Simulation summary

Q: What does r²SCAN give for a Zn atom (bonded to 3 O; 2.47 Å from the defect) at interstitial H (charge +1; as a hydroxyl; nearest metals Zn at 2.4 Å, Zn at 2.5 Å, Zn at 2.5 Å, Zn at 2.6 Å and Ga at 2.8 Å) in amorphous oxide with a metal composition of In:Ga:Zn = 1:3:6 (remark: such values missed their lab check; a learned potential made the glass)?
A: The C_Q (e²qQ/h) of ⁶⁷Zn is 51.3 MHz and the asymmetry parameter of the nuclear quadrupole interaction is 0.16.

Task: estimate the ωB97M-V/SMD//B3LYP-D4 result for the Si–N bond-breaking reaction of water, assisted by H3PO4, with the SiF-NH corner unit of a silicon nitride model cage (Si4(NH)6, remaining corners bearing H) in aqueous medium (1 M etchant, 3 more waters treated explicitly, associative channel) (remark: this method missed its lab check; the change with temperature is unreliable; ωB97M-V's Si-N barriers are far below those from measured etch rates).
Answer: effective activation Gibbs energy at 80 °C (maximum rise above the lowest preceding minimum, reactants included) 32.9 kJ mol⁻¹, log10(k_Eyring/s⁻¹) per bond at 80 °C with 1 mol/L etchant 8.0, effective activation Gibbs energy at 160 °C (maximum rise above the lowest preceding minimum, reactants included) 47.3 kJ mol⁻¹ and log10(k_Eyring/s⁻¹) per bond at 160 °C with 1 mol/L etchant 7.2

Q: What does transition-state theory on rev-vdW-DF2//r2SCAN+rVV10 give for the reaction [C4H9S]* + Mo(NtBu)2(NMe2)2 → NMe2* + [C4H9S]Mo(NtBu)2(NMe2) (Mo(NtBu)2(NMe2)2 = bis(tert-butylimido)bis(dimethylamido)molybdenum) at a full inhibitor layer of butanethiol (bound by BuSH → C4H9S* + ½ H2; 5.6 per nm²), less one molecule per cell, on clean (100) surface of TiN (1.78 nm² supercell, gas pressure 10 Pa) (remark: not checked against measurements; from a constrained structure, not a true saddle; its electronic state is in doubt; the reference layer relaxed to a lower form; with estimated vibrations)?
A: The log10 of the rate constant from the adsorbed state in s⁻¹ at 250 °C is -51.1.

Task: estimate the scalar-relativistic Hartree-Fock result for the Kr + Cd system (two neutral atoms in free space) (lowest electronic state found, relative to the separated-atom limit) (remark: not checked against measurements).
Answer: interaction energy at a separation of 1.3 Å 60.95 eV, interaction energy at a separation of 1.4 Å 42.32 eV, interaction energy at a separation of 1.5 Å 29.74 eV, interaction energy at a separation of 1.6 Å 21.11 eV, interaction energy at a separation of 1.8 Å 10.96 eV and interaction energy at a separation of 2 Å 5.958 eV

Task: estimate the HISS result for a Pt substitutional next to a Ga substitutional in diamond cubic silicon [Fd-3m] (net spin moment: 0 μB for charge +1, 1 μB for charge 0) (remark: such values missed their lab check).
Answer: spectral width of the emission at T = 0 K (e⁻ capture, initial q = +1) 0.11 eV and emission bandwidth at 0 K for hole capture by a center of charge 0 0.11 eV

Q: What does ωB97M-V//ωB97X-D3(BJ) give for the gas-phase reaction CH3C(O)OH + cyclo[OSiH2OSiH2] → CH3C(O)OSiH2OSiH2OH (second reactant: a molecular model of a siloxane ring of two Si; surface modeled: silica) (remark: not checked against measurements)?
A: The ΔrH(298 K) is -134.3 kJ mol⁻¹, the ΔG_rxn (100 °C, 1 bar) is -81.6 kJ mol⁻¹, the ΔG_rxn (200 °C, 1 bar) is -66.7 kJ mol⁻¹, the ΔG_rxn (300 °C, 1 bar) is -51.9 kJ mol⁻¹ and the ΔG_rxn (400 °C, 1 bar) is -37.1 kJ mol⁻¹.

Task: estimate the LDA result for Pca2₁ ZrO2 with 3.12% Co on cation sites, compensated by vacancies on 1.56% of O sites (zero stress, one Zr31CoO63 SQS supercell, coherent switching, oxygen moving across the cation planes, Pbcm pathway) (remark: the same calculation in r2SCAN+rVV10 missed its lab check; real films switch at far lower fields).
Answer: intrinsic Ec from the steepest slope of the path (forward) 13.6 MV/cm and theoretical intrinsic coercivity from the steepest slope of the polarization-reversal path, backward 13.6 MV/cm

Task: estimate the HSE06 on r2SCAN geometries result for an O atom (bonded to 3 In; 3.16 Å from the defect) at an O vacancy holding one H (charge -1; as H on metal; the missing O was bonded to 2 In and 1 Ga; nearest metals In at 1.9 Å, Ga at 2.1 Å, In at 2.3 Å, Zn at 2.7 Å and Zn at 3.2 Å) in amorphous oxide with a metal composition of In:Ga:Zn = 2:1:1 (remark: such values missed their lab check; a learned potential made the glass; it may ionize in a larger cell; metals trap two of the electrons, and in HSE06 such forms are almost never as stable as charge +1).
Answer: ¹⁷O C_Q 5.84 MHz